GGA-PBE gives strontium hafnium tantalum oxide (SrHfTa2O8) [Cm, #8] (-1.5% biaxial strain parallel to (001)) an effective mass of electrons of 0.91 m0. GGA-PBEsol gives strontium calcium titanium oxide (SrCaTi2O6) [P4mm, #99] (remark: doubtful) an effective mass of electrons of 0.59 m0. GGA-PBE predicts that lithium hafnium oxide (Li8HfO6) [R-3, #148] (-1% biaxial strain parallel to (0001)) (remark: doubtful) has an effective mass of electrons of 1.57 m0. GGA-PBEsol predicts that brannerite-type ZnV2O6 [C2/m, #12] (uniaxial strain ∥ [010]: -3.6%, transverse dimensions constant) (remark: doubtful) has an effective mass of electrons of 1.42 m0. r²SCAN predicts that GaAl3N4 [Pm] (+2% biaxial strain in the (010) plane, other dimensions held) has an effective mass of electrons of 0.27 m0. GGA-PBE gives Ba2AlTaO6 [P4/mmm] (+1.8% shear strain between [100] and [001]) (remark: doubtful) an effective mass of electrons of 0.43 m0. rVV10 predicts that WMoTe4 [Pmmn] (-0.75% uniaxial strain along [001]) (remark: doubtful) has an effective mass of electrons of 0.52 m0. PBE+D3 gives a 2D form of tin sulfide (SnS2) an effective mass of electrons of 0.36 m0. GGA-PBEsol predicts that rubidium lithium tantalum oxide (RbLiTa2O6) [R32, #155] has an effective mass of electrons of 0.46 m0. GGA-PBE predicts that pyrochlore Lu2Hf2O7 [Fd-3m, #227] has an effective mass of electrons of 0.53 m0. GFN1-xTB (tight binding) gives Ge3Si7 [Cm, #8] (-1% biaxial strain parallel to (100)) an effective mass of electrons of 0.34 m0. r²SCAN gives zincblende GaN (+2% biaxial strain parallel to (110)) an effective mass of electrons of 0.16 m0. When unstrained GaN (zincblende, F-43m) is measured, the electron mass is 0.15 m_e. LDA predicts that marcasite-type RuP2 (+3% [100] uniaxial strain) (remark: doubtful: the gap is so narrow that the bands may be inverted) has an effective mass of electrons of 0.58 m0. GGA-PBEsol gives lithium niobium oxide (Li7NbO6) [R3, #146] (+3% biaxial strain parallel to (10-10)) (remark: doubtful) an effective mass of electrons of 2.60 m0. r²SCAN predicts that yttrium lead tantalum oxide (YPb2TaO6) [Pmm2, #25] has an effective mass of electrons of 0.40 m0. GGA-PBEsol predicts that indium gallium aluminum oxide (In2GaAlO6) [P-6m2, #187] (-0.75% biaxial strain parallel to (0001)) has an effective mass of electrons of 0.24 m0.